DFT results

| formula | symmetry | system | theory | remark | result |
|---|---|---|---|---|---|
| K2ThI2Br4 | C2/m | - | HSE06+D3(BJ) | doubtful | orientationally averaged effective hole mass (harmonic average) 0.733 m_e |
| Lu2Ti2O7 | C2/m | +3% uniaxial strain along [001], other dimensions held | DFT-PBEsol | without LO-TO splitting | highest Γ-point phonon frequency 813 cm⁻¹ |
| RuNi | Pmmn | - | DFT-HSE06 | - | atomic volume 11.9 Å³ per atom |
| MnCdS$_{2}$ | Pmm2, #25 | - | DFT-r2SCAN | not the ground state | E$_{f}$ -0.96 eV/atom |
| Au$_{3}$Ru | Pm$\bar{3}$m, #221 | - | PET-OMat-S (machine-learned potential) | - | E$_{f}$ 0.41 eV/atom |
| Cd2Zn4S2TeSe3 | C2 | - | MACE-MPA-0+D3(BJ) (machine-learned potential) | - | atomic volume 24.5 Å³ per atom |
| Sn$_{2}$Ge$_{2}$S$_{3}$Se | Cm, #8 | - | DFT (LDA) | - | atomic volume 21.9 Å³ per atom |
| SrGeF$_{6}$ (strontium hexafluorogermanate) | Fm$\bar{3}$m, #225 | +1.2% (111) biaxial strain | DFT-PBEsol | without LO-TO splitting | highest Γ-point phonon frequency 632 cm⁻¹ |
| MgIn2SeS3 | P1 | +3.6% uniaxial strain along [100] | r²SCAN+D4 | - | static k value 8.2 |
| Sn$_{2}$Sr | I4$_{1}$/amd, #141 | - | SevenNet-0 (machine-learned potential) | without LO-TO splitting | highest Γ-point phonon frequency 149 cm⁻¹ |
| SnCdSeO$_{6}$ | P312, #149 | - | DFT-PBEsol | doubtful | average ε$_{∞}$ 4.580; long-wavelength refractive index n$_{∞}$ averaged over polarisation directions 2.140 |
| MoMgN$_{2}$ | P6$_{3}$/mmc, #194 | under uniaxial strain of +2% in the [0001] direction | RS-DDH | - | calculated minimum direct energy gap 2.275 eV |